* O interstitial at the coincidence-site interface between Si-terminated CoSi$_{2}$(111) and Ta-terminated WC-type TaN(0001), one solute atom per 0.86 nm², matched at 7:12 surface cells, rotated by 10.9°, TaN strained by -2.2% and -2.2%: r2SCAN meta-GGA (remark: not checked against measurements; an idealized interface, with no sites tried inside the TaN; the conductor would break within itself first) E$_{seg}$,FS (interstitial site in bulk CoSi$_{2}$, solute on the TaN fracture surface, negative if favourable) -4.60 eV
* O3 adsorbed on Rh(111) precovered with 6.0 Cl per nm², 1.01 nm² cell: rev-vdW-DF2 (remark: an adsorbed state may be short-lived; it may split as it lands) shortest interfacial O–Rh bond, adsorbate O to surface Rh 1.96 Å, longest O–O bond in the adsorbed species 1.43 Å